First-principles data

ordered In0.2Al0.8P0.6As0.4 (R3m, no. 160) / PBE / electron effective mass: 0.35 m_e
ordered GeS0.5Se0.5 (P21/m, no. 11) / rVV10 (remark: doubtful) / electron effective mass: 0.31 m_e
ordered W0.75Mo0.25Se1.25S0.25Te0.5 (Pm, no. 6) / PBE (remark: doubtful) / electron effective mass: 0.71 m_e
Sb2Se3 (antimony triselenide) (Pnma, no. 62) / PBE+D3(BJ) (remark: doubtful: the k-points may have missed a band edge, or a crossing of bands) / electron effective mass: 0.51 m_e [experiment: electron mass 2.2 m_e]
ordered Cs0.5Rb0.5Ag2I3 (Amm2, no. 38) / PBEsol / electron effective mass: 0.26 m_e
ordered Mg2TiSi0.5Ge0.5O6 (R3, no. 146) / r2SCAN / electron effective mass: 1.71 m_e
Ba2H3NSe6 (P-62m, no. 189) / PBE (remark: doubtful: the gap is so narrow that the bands may be inverted) / electron effective mass: 0.50 m_e
K5SrCaP3 (I-4m2, no. 119) / PBEsol / electron effective mass: 0.19 m_e
HfTeO5 (Pnma) / PBE / electron effective mass: 0.59 m_e
Na12Au2CuAgO8 (Amm2, no. 38) / AM05 / electron effective mass: 1.00 m_e
SnGe2SeTe2 (P3m1, no. 156) / LDA (remark: doubtful: the gap is so narrow that the bands may be inverted) / electron effective mass: 0.19 m_e
ordered Sn0.5Ge0.5Se1.5S0.5, 2D form / SCAN / electron effective mass: 0.36 m_e